Calculated properties

## CdI2-type MgI2 (P-3m1), sheet, 1 layer
PW91 results
CBM effective mass: 0.40 m0

## triclinic ordered PbSe0.5Te0.5 (P1, triclinic), neutral Pb-on-Se antisite defect (site 2 of 3), 24-atom cell, chemical potentials of the pure elements
SevenNet-l3i5 (machine-learned potential) results
defect formation energy: 2.07 eV

## ZnGeCl6, neutral Zn vacancy in a sheet, 32-atom cell, chemical potentials of the pure elements
PET-OMat-S (machine-learned potential) results
defect formation energy: 5.23 eV

## CuSnO2, Ag substituting for Cu in a sheet, 11.1% Ag
PBE results
remark: doubtful
work function: 5.21 eV

## (11-20)-oriented trigonal C7Si surface (P3m1, trigonal), film thickness 6.6 Å
non-SCC DFTB+LJ (tight binding) results
theoretical bandgap energy: 0.70 eV

## (1 1 0)-oriented alpha-tantalum surface, film thickness 7.0 Å
LDA results
N(E) within ~0.2 eV of E_F: 1.358 states/eV per atom

## (1 0 0)-oriented orthorhombic CoNi2Si6 surface (Immm, orthorhombic), film thickness 3.8 Å
r2SCAN results
surface energy σ: 1.59 J m-2

## arsenic selenide (As2Se3), two-dimensional crystal
PBE results
electron affinity: 3.77 eV

## tarbuttite (HZn2PO5), Zn-site Cu (site 1 of 2), 1 out of 8
HSE03 results
remark: doubtful
theoretical maximum bandgap in the neighbourhood of the Fermi energy: 3.786 eV

## trigonal Fe3Co2Ni (P-3m1, trigonal), Ni-site Pt, 1 out of 6
PBE results
lattice constant a: 4.038 angstrom
lattice parameter c: 4.960 angstrom
⟨d⟩ from the doped site to its 8 NNs: 2.562 angstrom
ΔV/V (per-atom volumes): 1.441 %

## orthorhombic ordered Ga0.25Al0.75 (Cmmm, orthorhombic), Al-site Hg (next to 8 Al and 4 Ga), 1 out of 24
PBEsol results
lattice constant a: 5.681 angstrom
b-axis lattice constant: 8.167 angstrom
lattice parameter c: 2.867 angstrom
⟨d⟩ from the doped site to its 12 NNs: 2.912 angstrom
ΔV/V (per-atom volumes): 1.434 %

## orthorhombic ordered Hf0.5Zr1.5Ga (Fmm2, orthorhombic)
LDA results
remark: doubtful: it includes the strain energy of another functional's geometry
ΔH_f: -0.48 eV atom⁻¹

## hexagonal ordered W0.75Mo0.25Se2 (P-6m2, hexagonal)
GFN1-xTB (tight binding) results
theoretical maximum bandgap in the neighbourhood of the Fermi energy: 1.103 eV
theoretical energy gap between occupied and unoccupied states: 1.103 eV

## (1 0 1)-oriented tetragonal LiCuS surface (P4_2/mmc, tetragonal), film thickness 6.4 Å
PET-OMat-S (machine-learned potential) results
surface energy σ: 0.25 J m-2

## (0 1 0)-oriented monoclinic TaNbO5 surface (Cm, monoclinic), film thickness 7.7 Å
r2SCAN results
electron affinity: 3.95 eV

## nickel monoaluminide (NiAl), thin (001)-oriented layer, ≈10-Å-thick layer with the outermost Al substituted by Sn, indices in the ordered crystal's lattice basis
r2SCAN results
work function: 4.24 eV

## ZrTi3O8 (Cm)
SevenNet-0+D3(BJ) (machine-learned potential) results
ΔH_f: -3.14 eV atom⁻¹

## tetragonal YBiO4 (I4_1/amd, tetragonal), Y-site Pb, 1 out of 4
SevenNet-l3i5 (machine-learned potential) results
substitution energy: 6.83 eV

## (11-20)-oriented rhombohedral Si3C surface (R3m, rhombohedral), film thickness 3.4 Å
PET-OMat-S (machine-learned potential) results
surface energy σ: 0.73 J m-2

## orthorhombic HfSi4C5 (Imm2, orthorhombic)
MACE-MPA-0 (machine-learned potential) results
atomic volume: 11.5 Å³ per atom

## BaPbSn2O6 (Fm-3m)
LAK results
G_VRH: 100.7 GPa
VRH Young's modulus: 251.5 GPa

## CoPd2Ni (Pmm2)
MACE-MPA-0 (machine-learned potential) results
lowest zone-center optical phonon frequency (negative if imaginary): 111.4 cm-1

## monoclinic La4S5O (Cm, monoclinic)
PBE results
ΔH_f: -2.38 eV atom⁻¹

## PdTa2S3Se3 (Cm)
vdW-DF2 results
theoretical bandgap energy: 0.00 eV